First-principles data

| Compound | System | Method | Remark | Result |
|---|---|---|---|---|
| amorphous InGaZnO_x (In/Ga/Zn molar ratio 1/4/1) | O atom (bonded to 1 In, 1 Ga and 1 Zn; 3.35 Å from the defect) at an O vacancy (charge +2; the missing O was bonded to 1 In, 1 Ga and 1 Zn; nearest metals Ga at 2.4 Å, Zn at 2.6 Å, In at 2.6 Å, Ga at 2.8 Å and Ga at 2.9 Å) | LAK on r2SCAN geometries | such values missed their lab check; a learned potential made the glass | C_Q (e²qQ/h) of ¹⁷O 5.18 MHz |
| amorphous oxide of Ga and Zn in the atomic ratio 1:1 | O atom (bonded to 2 Ga and 1 Zn; 3.23 Å from the defect) at interstitial H (charge -1; as a hydroxyl; nearest metals Zn at 2.2 Å, Zn at 2.4 Å, Ga at 2.5 Å, Ga at 3.0 Å and Ga at 3.0 Å) | r2SCAN | such values missed their lab check; a learned potential made the glass; metals trap two of the electrons; includes a lasting rearrangement of the glass | C_Q (e²qQ/h) of ¹⁷O 4.73 MHz; asymmetry parameter η of the electric field gradient tensor 0.53 |